At the DFT (r2SCAN) level, a (110)-oriented surface of tetragonal GaFe<sub>5</sub>Ti<sub>4</sub> (P4/mmm, no. 123) (4.1-Å-thick slab) (remark: doubtful) shows a work function φ of 4.15 eV. According to DFT-PBEsol, trigonal In<sub>3</sub>AgIr<sub>2</sub>Y<sub>3</sub> (P31m, no. 157) has a D(E) averaged from about 0.4 eV below to about 0.4 eV above E<sub>F</sub> of 0.600 states/eV per atom. According to hybrid DFT (HSE06), Bi substituting for Pb (next to 5 S and 1 Se) in Pb4S3Se (Fmm2) (1 in 16) has a theoretical largest spacing between adjacent energy levels near the Fermi level of 0.590 eV and a theoretical highest occupied to lowest unoccupied eigenvalue gap of 0.000 eV. At the DFT-PBEsol level, a (100)-oriented surface of tetragonal NbTaTi (I4mm, no. 107) (8.2-Å-thick slab) shows a work function φ of 3.67 eV. According to r²SCAN+rVV10, a (100)-oriented surface of tetragonal BiCa<sub>4</sub>Te<sub>2</sub>I (I4/mmm, no. 139) (15.8-Å-thick slab) has a theoretical lowest direct bandgap of 1.401 eV. At the hybrid DFT (HSE06) level, a (001)-cut slab of GaIn<sub>5</sub>Mg<sub>4</sub> (approximately 14 Å thick, indexed in the ordered unit cell, with Hg on the outermost In sites) (remark: doubtful) shows a D(E) averaged from about 0.2 eV below to about 0.2 eV above E<sub>F</sub> of 0.370 states/eV per atom. According to r²SCAN+SOC, a (11-20)-oriented surface of rhombohedral LaCsSTe (R3m, no. 160) (11.2-Å-thick slab) has an ionization potential of 3.98 eV. At the DFT (r2SCAN) level, the (110) surface of FeCoNi (P4/mmm) (3.5 Å film) shows a net magnetization of 1.94 μB/atom. According to DFT-PBEsol, a (010)-oriented surface of orthorhombic AgMo<sub>3</sub> (Cmmm, no. 65) (4.3-Å-thick slab) has a work function φ of 4.53 eV. At the HISS level, a (010)-oriented surface of monoclinic Ag<sub>5</sub>F<sub>6</sub> (C2/m, no. 12) (14.6-Å-thick slab) shows a theoretical band gap of 0.00 eV. At the DFT (r2SCAN) level, the (100) surface of NbRu3 (I4/mmm) (5.8 Å film) shows a work function φ of 4.55 eV. At the r²SCAN-L level, the neutral Ti vacancy (V<sub>Ti</sub>) in orthorhombic ZrTiCuS<sub>4</sub> (Imma, no. 74) (28 atoms per supercell) shows a D(E) averaged from about 0.4 eV below to about 0.4 eV above E<sub>F</sub> of 0.222 states/eV per atom. According to optB88-vdW, the neutral N vacancy (V<sub>N</sub>) (site 4 of 7) in orthorhombic AlIn<sub>2</sub>Sc<sub>4</sub>N<sub>7</sub> (Imm2, no. 44) (relative to the pure elements, supercell of 28 atoms) (remark: doubtful: it includes the strain energy of another functional's geometry) has a defect formation energy of 3.27 eV. At the hybrid DFT (HSE06) level, a (110)-cut slab of PdPt<sub>3</sub>Hf<sub>2</sub> (thickness ~7 Å, Rh replacing the outermost Pd atoms) shows a work function φ of 4.55 eV. According to PET-OMat-S (machine-learned potential), rhombohedral HfSrSb<sub>2</sub> (R-3m, no. 166) (remark: without LO-TO splitting) has an ω<sub>max</sub>(Γ) of 139 cm⁻¹. At the r²SCAN+D4+SOC level, a (100)-oriented surface of monoclinic Al<sub>7</sub>Ga<sub>5</sub> (C2/m, no. 12) (6.6-Å-thick slab) (remark: doubtful: it includes the strain energy of another functional's geometry) shows a surface energy of 0.85 J m-2. At the DFT-PBEsol level, a (10-10)-cut slab of Al<sub>4</sub>Fe<sub>3</sub>Mn<sub>2</sub> (approximately 14 Å thick, indexed in the ordered unit cell, with In on the outermost Al sites) shows an avg. NN distance r<sub>NN</sub> of 2.392 Å, a thickness d from the bottommost to the topmost atom of 14.19 Å and a substituent–host NN distance in the slab of 2.585 Å. At the DFT (r2SCAN) level, cubic CrTa<sub>3</sub> (Fm-3m, no. 225) shows a D(E) averaged from about 0.4 eV below to about 0.4 eV above E<sub>F</sub> of 1.185 states/eV per atom. According to PBEsol+SOC, a (0001)-cut slab of Au<sub>4</sub>Nb (~12 Å thick ({111} of the parent cubic lattice), outermost Au replaced by Ni) has a theoretical band gap of 0.00 eV. At the r²SCAN+rVV10 level, the (11-20) surface of PdNi3GeSi (P3m1) (7.9 Å film) (remark: doubtful: it includes the strain energy of another functional's geometry) shows a surface energy of 1.82 J m-2. At the HISS+SOC level, the (010) surface of La2WO6 (Pmn21) (8.8 Å film) shows a theoretical lowest direct bandgap of 5.354 eV. At the vdW-DF level, a (101)-oriented surface of tetragonal IrCr (P4/mmm, no. 123) (6.4-Å-thick slab) (remark: doubtful) shows a work function φ of 4.87 eV. According to DFT-PBEsol, monoclinic Pd<sub>3</sub>Ni<sub>3</sub>Co<sub>2</sub> (P2/m, no. 10) has an average nearest-neighbor distance around Ni (CN = 12) of 2.588 Å and an average nearest-neighbor distance around Pd (CN = 12) of 2.592 Å. At the hybrid DFT (HSE06) level, tetragonal RhK<sub>4</sub>O<sub>5</sub> (I4, no. 79) shows a theoretical largest spacing between adjacent energy levels near the Fermi level of 1.978 eV, a theoretical highest occupied to lowest unoccupied eigenvalue gap of 1.978 eV and a largest atomic spin magnetic moment of 1.308 μB.